Compound	Space group	Case	Functional	Remark	Result
monoclinic CGe₂Si	Pm, no. 6	neutral missing Si atom (next to 2 Ge and 2 Si), 24-atom cell, from the pure elements	MACE-MPA-0 (machine-learned potential)	-	defect formation enthalpy ΔH_f 0.42 eV
La3Pd2Sn4	C2/m	(010) surface, 4.7 Å film	r2SCAN+SOC	-	workfunction 3.09 eV
triclinic GaIn₃PSb₃	P1, no. 1	P-site Si, 1 in 4	LDA	doubtful	ΔE_sub 1.08 eV
rhombohedral Mg₃Ni₈Y	R3m, no. 160	-	r2SCAN+rVV10	-	DOS within ~0.4 eV of E_F 0.867 states/eV per atom
tetragonal Br₂Cl₄MnTl₂	I4/mmm, no. 139	-	LDA	-	m_e* 0.54 m_0
tetragonal Br₅CdCs₃	I4/mcm, no. 140	Cd-site Ga, 1 in 4	rSCAN	-	theoretical largest gap near E_F 2.021 eV; theoretical energy of the lowest unoccupied state relative to the highest occupied state 0.648 eV
monoclinic Ag₂IrZn₅	C2/m, no. 12	neutral missing Ir atom, 32-atom cell, from the pure elements	r2SCAN	doubtful	defect formation enthalpy ΔH_f 1.16 eV
Ba4Mg4Ag4AlGa3	R3m	-	r2SCAN	-	V/N 28.7 A^3/atom